Calculated properties

Within rVV10, Bi3SbS4Te2 in Pm, monoclinic (remark: doubtful: the cell and its end members may not have kept one structure) is found to have a formation energy referenced to the R-3m phases of Bi2S2Te and Sb2S2Te of -0.923 meV per atom.
BiSbS2Te in P2/m, monoclinic was studied in r²SCAN+D3(BJ) (remark: doubtful: the cell and its end members may not have kept one structure), where its formation energy referenced to the R-3m phases of Bi2S2Te and Sb2S2Te equals -0.056 meV per atom.